| formula | symmetry | case | method | remark | result |
|---|---|---|---|---|---|
| AgCu5 | Amm2 | - | PBEsol | without LO-TO splitting | ω_max(Γ) 242 cm-1 |
| B1 AlN | - | Se atom occupying an Al lattice site (SeAl), 1 in every 27 substituted | r2SCAN | - | a-axis length 4.071 Å; average of the 6 shortest interatomic distances from the doping site 2.162 Å; change in average atomic volume 2.448 % |
| Mg2WO5 | Cmcm, No. 63 | N atom occupying an O lattice site (NO) (3-fold site), 1 in every 30 substituted | HSE06 | - | a-axis length 3.791 Å; unit-cell parameter b 10.10 Å; lattice constant c 10.04 Å; average of the 3 shortest interatomic distances from the doping site 2.082 Å; change in average atomic volume 0.342 % |
| FeCo6Ga3 | P2_1/m, No. 11 | (0 1 0) surface plane, 6.0 Å thin film | HSE06 | doubtful: it includes the strain energy of another functional's geometry | γ_surf 1.4 J m-2 |
| HfPd2Cu | Pmmn | Zr substituting for Hf, 1 in 8 | r2SCAN | - | a-axis length 4.571 Å; unit-cell parameter b 5.556 Å; lattice constant c 4.828 Å; average of the 12 shortest interatomic distances from the doping site 2.805 Å; change in average atomic volume 0.202 % |
| BeZn2STe2 | P6_3mc, No. 186 | (10-10) surface plane, 10.4 Å thin film | HSE06 | - | average nearest-neighbor distance 2.348 Å; z_max − z_min of the slab's atomic positions 9.123 Å; min. internuclear distance 1.949 Å |
| Zr2Sn3Se10 | C2/m | neutral Sn vacancy (site 2 of 2), 30-atom cell, from the pure elements | revTPSS | doubtful: it includes the strain energy of another functional's geometry | defect formation enthalpy ΔHf 2.8 eV |
| La2Au2Al | P4/mbm, No. 127 | neutral vacant Au site (VAu), 30-atom supercell | r2SCAN+SOC | - | density of electronic states g(E) within roughly 0.4 eV on either side of the Fermi level 0.701 states/eV per atom |
| NiRhF6 | R-3, No. 148 | Mg atom occupying a Ni lattice site (MgNi), 1 in every 4 substituted | PBEsol | - | density of electronic states g(E) within roughly 0.4 eV on either side of the Fermi level 0.668 states/eV per atom; spin polarisation near the Fermi level -45.51 %; net spin magnetic moment per cell 9.961 Bohr magnetons; largest local spin magnetic moment μ_spin 1.748 Bohr magnetons |
| Sc2Cu2Sn | Cmmm, No. 65 | - | SevenNet-0 (machine-learned potential) | - | Hill-averaged shear modulus GH 25.44 GPa; E_VRH 69.87 GPa; Poisson's ratio νH in the Hill approximation 0.373; speed of sound (longitudinal, polycrystalline) 4.561 km s⁻¹; transverse elastic wave velocity in the polycrystal 2.052 km s⁻¹; Debye characteristic temperature from elastic data 260.7 K |
| CaPd2PAs | I4mm, No. 107 | (1 0 0) surface plane, 6.3 Å thin film | PET-OMat-S (machine-learned potential) | - | γ_surf 0.8 J m-2 |
| AgZn3InS5 | P1, No. 1 | Bi atom occupying a S lattice site (BiS) (site 2 of 10), 1 in every 20 substituted | PET-OMat-S (machine-learned potential) | - | substitution energy E_sub 3.1 eV |